transition-state theory on HSE06-D3(BJ)//r2SCAN+rVV10 predicts that the reaction N-H* + Ru(EtCp)2 → N-Ru(EtCp)* + EtCpH (Ru(EtCp)2 = bis(ethylcyclopentadienyl)ruthenium) at a full inhibitor layer of dichlorodimethylsilane (bound by SiMe2Cl2 + H* → SiC2H6Cl* + HCl; 2.6 per nm²) on amorphous Si3N4 surface with 4.3 NH2 nm⁻² and 4.3 NH nm⁻² (10 Pa gas pressure, 1.16 nm² cell) (remark: not checked against measurements; a higher saddle may lie on the way; an unconfirmed saddle; its edge-sharing tetrahedra may be unusually reactive; one patch of a glass that a learned potential made; the slab has a lower form; with estimated vibrations) has a Arrhenius activation energy of the reaction from the adsorbed state (250 °C) of 4.27 eV, a log10 of the rate constant of the reaction from the adsorbed state in s⁻¹ (250 °C) of -28.2, a log10 of the reverse rate constant in s⁻¹ (250 °C) of 10.9 and a log10 of the reaction probability per collision (250 °C) of -39.0. transition-state theory on r2SCAN+rVV10 predicts that the reaction OctPO3H2 → C8H18O3P* + H* (by O-H scission; OctPO3H2 = octylphosphonic acid) on a-Al2O3 slab with 7.2 surface OH per nm² (10 Pa gas pressure, 2.22 nm² cell) (remark: this method missed its lab check on sticking probabilities; includes a surface proton's move; one patch of a glass that a learned potential made; other bonds change too; the slab has a lower form) has a Arrhenius activation energy of the reaction from the adsorbed state (250 °C) of 0.65 eV, a log10 of the prefactor of the reaction from the adsorbed state in s⁻¹ (250 °C) of 13.0, a log10 of the rate constant of the reaction from the adsorbed state in s⁻¹ (250 °C) of 6.7 and a log10 of the forward rate per site in s⁻¹, ignoring the reverse reaction (250 °C) of 4.2. transition-state theory on r2SCAN+rVV10 predicts that the reaction MoO2Cl2 → MoOCl2* + O* at a full inhibitor layer of 3-hexyne (bound by hexyne → C6H9* + ½ H2; 3.4 per nm²) on clean tungsten (110) surface (10 Pa gas pressure, 1.48 nm² cell) (remark: not checked against measurements; from a constrained structure, not a true saddle; the top may be a constrained point on the way into the layer; with estimated vibrations) has a Arrhenius activation energy of the reaction from the adsorbed state (400 °C) of 0.26 eV, a log10 of the prefactor of the reaction from the adsorbed state in s⁻¹ (400 °C) of 12.0, a log10 of the rate constant of the reaction from the adsorbed state in s⁻¹ (400 °C) of 10.1, a log10 of the reverse rate constant in s⁻¹ (400 °C) of -8.4 and a log10 of the reaction probability per collision (400 °C) of -2.8. transition-state theory on HSE06-D3(BJ)//r2SCAN+rVV10 predicts that the reaction Ru(chd)(CO)3 → Ru(chd)(CO)2* + CO (Ru(chd)(CO)3 = tricarbonyl(1,3-cyclohexadiene)ruthenium) at a full inhibitor layer of (dimethylamino)trimethylsilane (bound by SiMe3(NMe2) + H* → SiC3H9* + C2H7N; 2.8 per nm²) on a-SiO2 slab with 4.1 surface OH per nm² (10 Pa gas pressure, 1.45 nm² cell) (remark: not checked against measurements; from a constrained structure, not a true saddle; one patch of a glass that a learned potential made; the slab has a lower form; with estimated vibrations) has a Arrhenius activation energy of the reaction from the adsorbed state (250 °C) of 2.22 eV, a log10 of the rate constant of the reaction from the adsorbed state in s⁻¹ (250 °C) of -7.5 and a log10 of the reaction probability per collision (250 °C) of -21.1. transition-state theory on rev-vdW-DF2//r2SCAN+rVV10 gives the reaction Hf(NEtMe)4 → C12H31HfN4* + H* (by C-H scission; Hf(NEtMe)4 = tetrakis(ethylmethylamido)hafnium) at a full inhibitor layer of 3-hexyne (bound by hexyne → C6H9* + ½ H2; 2.7 per nm²) on clean copper (111) surface (10 Pa gas pressure, 1.48 nm² cell) (remark: not checked against measurements; an unconfirmed saddle; the inhibitors move aside, over an unknown barrier; with estimated vibrations) a Arrhenius activation energy of the reaction from the adsorbed state (250 °C) of 1.45 eV, a log10 of the rate constant of the reaction from the adsorbed state in s⁻¹ (250 °C) of -1.5 and a log10 of the reaction probability per collision (250 °C) of -16.6. transition-state theory on ωB97M-V//r2SCAN+rVV10 gives the reaction C4H12NOSi* + H2O → C4H13NOSi + OH* at a full inhibitor layer of bis(dimethylamino)dimethylsilane (bound by SiMe2(NMe2)2 + H* → SiC4H12N* + C2H7N; 3.1 per nm²) on amorphous Ta2O5 with 4.7 OH per nm² (1.27 nm² cell, gas at 10 Pa) (remark: r2SCAN+rVV10 missed its lab check on layers' densities and losses; a lower path may exist; one patch of a glass that a learned potential made; the products lie above the transition state; the slab has a lower form) a Arrhenius activation energy of the reaction from the adsorbed state (250 °C) of 0.87 eV, a log10 of the rate constant of the reaction from the adsorbed state in s⁻¹ (250 °C) of 4.3 and a log10 of the reaction probability per collision (250 °C) of -9.8. transition-state theory on r2SCAN+rVV10 gives the reaction MoO2(acac)2 → MoO(acac)2* + O* (MoO2(acac)2 = bis(acetylacetonato)dioxomolybdenum) at a full inhibitor layer of aniline (bound by aniline → C6H6N* + ½ H2; 2.6 per nm²) on clean molybdenum (110) surface (10 Pa gas pressure, 1.54 nm² cell) (remark: not checked against measurements; from a constrained structure, not a true saddle; with estimated vibrations) a Arrhenius activation energy of the reaction from the adsorbed state (250 °C) of 0.73 eV, a log10 of the prefactor of the reaction from the adsorbed state in s⁻¹ (250 °C) of 9.4, a log10 of the rate constant of the reaction from the adsorbed state in s⁻¹ (250 °C) of 2.5, a log10 of the reverse rate constant in s⁻¹ (250 °C) of -0.6 and a log10 of the forward rate per site in s⁻¹, ignoring the reverse reaction (250 °C) of -1.7. transition-state theory on rev-vdW-DF2//r2SCAN+rVV10 gives the reaction BuSH → SBu* + H* (by S-H scission; BuSH = butanethiol) on clean cobalt (0001) surface (10 Pa gas pressure, 0.84 nm² cell) (remark: this method missed its lab check on sticking probabilities) a Arrhenius activation energy of the reaction from the adsorbed state (250 °C) of 0.21 eV, a log10 of the rate constant of the reaction from the adsorbed state in s⁻¹ (250 °C) of 10.4, a log10 of the reverse rate constant in s⁻¹ (250 °C) of 0.1 and a log10 of the reaction probability per collision (250 °C) of 0.0. transition-state theory on optB88-vdW//r2SCAN+rVV10 gives the reaction BuCN → C5H8N* + H* (by C-H scission; BuCN = pentanenitrile) on bare Ru(0001) (1.01 nm² cell, gas at 10 Pa) (remark: r2SCAN+rVV10 missed its lab check on sticking probabilities) a Arrhenius activation energy of the reaction from the adsorbed state (250 °C) of 0.73 eV, a log10 of the rate constant of the reaction from the adsorbed state in s⁻¹ (250 °C) of 5.8, a log10 of the reverse rate constant in s⁻¹ (250 °C) of 8.4 and a log10 of the reaction probability per collision (250 °C) of 0.0. transition-state theory on ωB97M-V//r2SCAN+rVV10 predicts that the reaction O-H* + Si(nPr)(OMe)3 → O-Si(nPr)(OMe)2* + MeOH (Si(nPr)(OMe)3 = trimethoxy(propyl)silane) on amorphous TiO2 with 4.1 OH per nm² (1.46 nm² cell, gas at 10 Pa) (remark: r2SCAN+rVV10 missed its lab check on sticking probabilities; one patch of a glass that a learned potential made; the saddle covers only part of the step; the saddle may be that of another motion; with estimated vibrations) has a Arrhenius activation energy of the reaction from the adsorbed state (250 °C) of 0.56 eV, a log10 of the rate constant of the reaction from the adsorbed state in s⁻¹ (250 °C) of 5.4, a log10 of the reverse rate constant in s⁻¹ (250 °C) of 12.4 and a log10 of the reaction probability per collision (250 °C) of -2.3. transition-state theory on HSE06-D3(BJ)//r2SCAN+rVV10 gives the reaction O-H* + HfCp(NMe2)3 → O-Hf(C5H5)(NMe2)2* + HNMe2 (HfCp(NMe2)3 = (cyclopentadienyl)tris(dimethylamido)hafnium) at a full inhibitor layer of butyl(dimethylamino)dimethylsilane (bound by SiMe2(nBu)(NMe2) + H* → SiC6H15* + C2H7N; 2.5 per nm²), less one molecule per cell, on amorphous HfO2 with 6.7 OH per nm² (1.19 nm² cell, gas at 10 Pa) (remark: not checked against measurements; one patch of a glass that a learned potential made; with estimated vibrations) a Arrhenius activation energy of the reaction from the adsorbed state (250 °C) of 0.99 eV, a log10 of the rate constant of the reaction from the adsorbed state in s⁻¹ (250 °C) of -0.2, a log10 of the reverse rate constant in s⁻¹ (250 °C) of 8.6 and a log10 of the reaction probability per collision (250 °C) of -10.5. transition-state theory on r2SCAN+rVV10 gives the reaction [C4H9O3P]H* + HfCl4 → [C4H9O3P]HfCl3* + HCl at a full inhibitor layer of butylphosphonic acid (bound by BuPO3H2 + OH* → PC4H10O3* + H2O; 3.4 per nm²) on amorphous MoO3 with 4.1 OH per nm² (a model of molybdenum's native oxide) (1.46 nm² cell, gas at 10 Pa) (remark: not checked against measurements; a structure isn't fully relaxed; from a constrained structure, not a true saddle; one patch of a glass that a learned potential made; with estimated vibrations) a Arrhenius activation energy of the reaction from the adsorbed state (250 °C) of 0.42 eV, a log10 of the prefactor of the reaction from the adsorbed state in s⁻¹ (250 °C) of 13.1 and a log10 of the rate constant of the reaction from the adsorbed state in s⁻¹ (250 °C) of 9.0.